r²SCAN gives TaWGe [P4/nmm] a DOS near E$_F$ (about ±0.2 eV) of 0.618 states/eV per atom, a Drude ħω_p (rms average over x, y and z) of 4.293 eV, a Drude plasma frequency for light polarized in the basal plane of 4.849 eV, an ω$_p$ ∥ c of 2.874 eV, a direction-averaged resistivity scaling figure of merit (ρ$_{0λ}$) of 12.07 10⁻¹⁶ Ω m² and an in-plane ρ$_0$ × λ (⊥ c) of 9.866 10⁻¹⁶ Ω m². LDA predicts that CaMgTe2 [R-3m] has a harmonic average of the effective mass of holes over crystal directions of 0.307 mₑ, a Hill-averaged shear modulus G$_H$ of 29.49 GPa, an isotropic Young's modulus in the Voigt–Reuss–Hill (VRH) scheme of 73.57 GPa, an elastic modulus C$_{11}$ of 86.13 GPa and an elastic modulus C$_{12}$ of 27.80 GPa. GGA-PBEsol predicts that CuAlSTe [I2$_1$2$_1$2$_1$, #24] has a mean atomic volume of 22.2 Å^3/atom. GGA-PBEsol gives LaPt$_2$Zn$_3$ [P6/mmm, #191] (lattice fixed to that of SrPt$_2$Zn$_3$) a basal-plane ρ$_e$-ph at room temperature of 29.19 μΩ cm, a phonon-limited electrical resistivity ρ$_c$ at room temperature of 7.360 μΩ cm, a λ of 0.418 and an electron mean free path λ (300 K) of 8.889 nm. HSE gives Cd$_4$HgZnS$_6$ [P3m1, #156] (remark: without LO-TO splitting) a highest phonon wavenumber at q = 0 (without LO–TO splitting) of 321 cm^-1. SCAN+rVV10 gives CuS [F$\bar{4}$3m, #216] a formation energy from the elements of -0.31 eV/atom. In experiments on CuS (covellite, P63/mmc), the formation enthalpy is -53.1 kJ/mol (298.15 K). HSE gives BaMgTe$_2$ [R$\bar{3}$m, #166] a calculated band-gap energy of 2.13 eV. HSE predicts that Ti3C2N [P-3m1] has a mean atomic volume of 9.7 Å^3/atom.